First-principles data

[optB88-vdW] Ca1 Cu4 In2 Sn1 [R3̄m], cell parameters taken from CaPd₄In₂Sn: near-Fermi-level density of states (DOS, window half-width ≈ 0.2 eV) = 0.421 states/eV per atom
[TPSS] marcasite iridium pernitride: near-Fermi-level density of states (DOS, window half-width ≈ 0.2 eV) = 0.374 states/eV per atom